DFT results

DFT-HSE06 predicts that Al on Ga's site next to Be on Ga's site in wurtzite GaN (P63mc) (charge 0, spin 1/2, about Cs symmetry, nucleus: Ga with 4 N at 1.93 to 1.95 Å, 1.94 Å from the atom with the most spin, mean of 2 alike) (remark: the isotropic part lacks core polarization) has a principal value of A(⁶⁹Ga) closest to zero of -94.0 MHz, a ⁶⁹Ga principal hyperfine coupling constant (second largest in magnitude) of -95.0 MHz and a gallium-69 hyperfine parameter along the principal axis of strongest coupling of -96.0 MHz.
r²SCAN+rVV10 gives the reaction CH3(g) + H* → CH4(g) (abstraction by a radical) at a surface N atom on AlN(000-1) under H coverage (H atop 3 of 4 outermost atoms, 1.00 nm² lateral cell) a Δμ_z per cell at the TS relative to the surface before reaction (z along the outward normal) of -0.01 e Å and a reaction-induced change in the cell's outward surface dipole, with any gaseous byproduct removed, relative to the surface before the step of -0.10 e Å.